Calculated properties

Within r²SCAN, 193Ir Mössbauer spectroscopy of PtIrRhCo (P4mm) is found to have an Ir Mössbauer isomer shift with respect to iridium metal of 0.60 mm/s.

Within r²SCAN, 193Ir Mössbauer spectroscopy of Al2Cu2IrNiTi2 (P-4m2) is found to have an Ir Mössbauer isomer shift with respect to iridium metal of 1.44 mm/s.

193Ir Mössbauer spectroscopy of Cu8Ir (I4/mmm) was studied in r²SCAN, where its Ir Mössbauer isomer shift with respect to iridium metal equals -0.15 mm/s.

Within r²SCAN, 193Ir Mössbauer spectroscopy of Ga12Ir6Ba (R-3m) is found to have an Ir Mössbauer isomer shift with respect to iridium metal of -0.13 mm/s.

193Ir Mössbauer spectroscopy of IrRhCo (Imm2) was studied in r²SCAN, where its Ir Mössbauer isomer shift with respect to iridium metal equals 0.74 mm/s.

The 193Ir Mössbauer spectrum of NbMnIr2 (P4/mmm) was studied in r²SCAN, where its Ir Mössbauer isomer shift with respect to iridium metal equals 0.94 mm/s.

Within r²SCAN, 193Ir Mössbauer spectroscopy of Cu2IrTi3 (Cmmm) is found to have an Ir Mössbauer isomer shift with respect to iridium metal of 1.75 mm/s.

193Ir Mössbauer spectroscopy of Al4PtIrY2 (Amm2) was studied in r²SCAN, where its Ir Mössbauer isomer shift with respect to iridium metal equals 1.06 mm/s.

The 193Ir Mössbauer spectrum of Fe4Ir (I4/m) was studied in r²SCAN, where its Ir Mössbauer isomer shift with respect to iridium metal equals 0.61 mm/s.

193Ir Mössbauer spectroscopy of IrRuAlO6 (P-31c) was studied in r²SCAN, where its Ir Mössbauer isomer shift with respect to iridium metal equals -0.61 mm/s.

Within r²SCAN, 193Ir Mössbauer spectroscopy of Ir (P42/mnm) is found to have an Ir Mössbauer isomer shift with respect to iridium metal of 0.08 mm/s.

Within r²SCAN, 193Ir Mössbauer spectroscopy of In4CuIrSc2 (Amm2) is found to have an Ir Mössbauer isomer shift with respect to iridium metal of -0.14 mm/s.

193Ir Mössbauer spectroscopy of Sn4Ir2Ni (R-3m) was studied in r²SCAN, where its Ir Mössbauer isomer shift with respect to iridium metal equals 0.16 mm/s.

193Ir Mössbauer spectroscopy of IrNiW2 (Pmmm) was studied in r²SCAN, where its Ir Mössbauer isomer shift with respect to iridium metal equals 1.03 mm/s.

Within r²SCAN, 193Ir Mössbauer spectroscopy of PdIrRh4 (P4/mmm) is found to have an Ir Mössbauer isomer shift with respect to iridium metal of 0.50 mm/s.

193Ir Mössbauer spectroscopy of Bi6IrRh (C2/m) was studied in r2SCAN+rVV10, where its Ir Mössbauer isomer shift with respect to iridium metal equals -0.58 mm/s.